First-principles data

host Zn-O bond close to the interface of an amorphous SiO$_{2}$ film on amorphous InGaZnO$_{4}$, 0.6 Å into the amorphous SiO2 from interface 1, total charge 0, reaction: among the atoms of Zn-O + NH3, a step that breaks In-O, In-O, Zn-O, Zn-O, Zn-O, Si-N and N-H and forms In-O, Zn-N, Zn-O, Zn-N and O-H by r²SCAN + transition-state theory with a kT/h prefactor (remark: one path at one site in one model; a more direct path may be much lower; may include a change elsewhere in the stack; not checked against measurements) -> log10(k$_{f}$/s⁻¹) with zero-point energy correction at 125 °C -38.1, log10(k$_{f}$/s⁻¹) with zero-point energy correction at 400 °C -17.0, base-10 logarithm of the reverse rate constant (s⁻¹) including zero-point energy at 125 °C -8.8, base-10 logarithm of the reverse rate constant (s⁻¹) including zero-point energy at 400 °C 0.3
bixbyite In$_{2}$O$_{3}$ in Ia$\bar{3}$, substitutional Mg impurity at the In site (Mg$_\text{In}$), charge +1, spin 1, on the In site with 6 O at a mean 2.19 Å, about C1 symmetry, nucleus: In with 5 O at 2.08 to 2.20 Å, 2.53 Å from the atom with the most spin by HSE06 (remark: a lower, rearranged state exists; the isotropic part lacks core polarization) -> A$_{iso}$(¹¹⁵In) -132 MHz, b(¹¹⁵In) (A∥ = a + 2b) 1.35 MHz
Ru in place of one Ti atom 1.1 Å below the Si/Ti-terminated Ti5Si3(0001) surface by rev-vdW-DF2 (remark: this method missed its lab check on pure metals) -> Ru_Ti defect formation energy with chemical potentials from solid Ru and solid Ti -0.16 eV, energy of segregation from the corresponding site 3.8 Å deep to this site (negative if favorable) -0.06 eV
amorphous InGaZnO4 (cooled at 270 K/ps), O atom (bonded to 2 In and 1 Ga; 2.99 Å from the defect) at interstitial H (charge +1; as a hydroxyl; nearest metals Zn at 2.5 Å, Ga at 2.6 Å, In at 2.6 Å, Zn at 2.9 Å and In at 3.1 Å) by LAK on r²SCAN geometries (remark: such values missed their lab check; a learned potential made the glass) -> ¹⁷O quadrupole coupling constant (C_Q) 5.05 MHz
Si in Fd-3m, in shear on (001) along [100], other stresses relaxed by RPBE -> Cauchy shear stress at 1.4% shear strain 1.04 GPa, Cauchy shear stress at 3.5% shear strain 2.60 GPa, Cauchy shear stress at 7% shear strain 5.17 GPa, Cauchy shear stress at 10.5% shear strain 7.51 GPa, Cauchy shear stress at 14% shear strain 9.41 GPa, Cauchy shear stress at 17.5% shear strain 11.1 GPa
ionizing collision of an electron with a free InCl(OH) molecule producing In(OH) + Cl⁺ + 2e by ωB97M-V//ωB97X-D3(BJ) (remark: not checked against measurements) -> thermodynamic threshold energy at 0 K 14.99 eV
MoF$_{6}$ + HCOOH → Mo(HCOO)F$_{5}$ + HF (gas-phase protonolysis) by r²SCAN-D4//ωB97X-D3(BJ) (ωB97X-V for some structures) (remark: the same calculation in ωB97M-V missed its lab check on activation energies; the saddle lies below the separated products) -> enthalpy of the singlet transition state relative to the separated reactants at 298 K 38.9 kJ mol⁻¹
the aqueous equilibrium [Zr(OH)4(H2O)2] + HCO3⁻ + H⁺ ⇌ [Zr(CO3)(OH)2(H2O)3] + H2O, ligand, in any protonation state: carbonate by ωB97M-V/C-PCM//B3LYP-D4 with no outer waters and a literature proton hydration energy (remark: not checked against measurements, and ωB97M-V/SMD's mean absolute error on binding constants is 8.1 log units) -> base-10 logarithm of the equilibrium constant at 25 °C 10.1
Ru(EtCp)2 adsorbed on Ru(0001) by detailed balance with unit sticking on r²SCAN+rVV10//rev-vdW-DF2 (remark: the same calculation in rev-vdW-DF2 missed its lab check on binding energies) -> base-10 logarithm of the desorption rate constant in s⁻¹ at 200 °C -1.9, base-10 logarithm of the desorption rate constant in s⁻¹ at 300 °C 1.5, base-10 logarithm of the desorption rate constant in s⁻¹ at 400 °C 3.8
Σ17 (410)[001] symmetric tilt boundary of a diamond-cubic carbon bicrystal by PBEsol (remark: not checked against measurements) -> work of separation into two free surfaces 7.36 J/m2
amorphous indium-gallium oxide (1:5 In:Ga), H atom (neighbours Ga at 1.74 Å (which has 4 O), In at 1.95 Å (5 O); nearest O at 2.43 and 2.58 Å) at interstitial H (charge -1; as H on metal; nearest metals Ga at 1.7 Å, In at 2.0 Å, Ga at 3.1 Å, Ga at 3.2 Å and Ga at 3.2 Å) by HSE06 on r²SCAN geometries (remark: such values missed their lab check, which had only other elements; a learned potential made the glass; usually not the lowest form at this charge; includes a lasting rearrangement of the glass) -> C_Q(²H) 0.047 MHz, asymmetry parameter η of the electric field gradient tensor 0.51
Re$_{2}$Al in I4/mmm, Re self-interstitial (Re$_\text{i}$) by RPBE + transition-state theory with r²SCAN vibrations (remark: the same calculation in r2SCAN missed its lab check on diffusion in compounds; a lower path may exist) -> log₁₀ of the defect's own diffusivity parallel to c (cm²/s, not multiplied by defect concentration) at 300 °C -7.8
exit-channel complex of the gas-phase Rh(CH$_{2}$CHCH$_{2}$)(CO)$_{2}$ + SiH$_{4}$ → Rh(SiH$_{3}$)(CO)$_{2}$ + CH$_{3}$CHCH$_{2}$ silylation, singlet by PW6B95-D3(BJ)//ωB97X-D3(BJ) (remark: not checked against measurements) -> ΔH_298 with respect to the isolated reactants -39.7 kJ mol⁻¹
fluorinated α-Al2O3(0001), with 15.3 bridging F per nm², etch step *AlF3 + *O + HF(g) + HF(g) → *AlF3-F + *O-H + HF(g) (HF splitting its H-F bond over AlF3 and O, with a second HF as the proton's relay), 1.37 nm² cell by r²SCAN+rVV10 (remark: not checked against measurements; a surface atom is also pulled from its site) -> net reaction energy including product desorption, relative to the separated reactants 0.27 eV, E(adsorbed products) − E(separated reactants) -0.10 eV, product desorption energy 0.38 eV
unmodified copper (111), ordered monolayer of the carboxylic acid C13H10O2 (R-COOH → RCOO* + ½ H2, R = biphenyl-4-yl), 5.21 molecules per nm², 2 per cell by optB88-vdW on rev-vdW-DF2 geometries (remark: this kind of calculation missed its lab check; such changes were mostly too negative; noisy by about 0.05 eV) -> work function shift relative to the uncoated surface -1.67 eV
Si substituting for Al at the Σ5 (210)[001] symmetric tilt grain boundary in CsCl-type NiAl, substituting for Al 3.5 Å from the boundary plane, one solute atom per 0.73 nm² by r2SCAN (remark: not checked against measurements) -> segregation energy relative to a substitutional site in bulk NiAl (negative = favorable segregation) -0.15 eV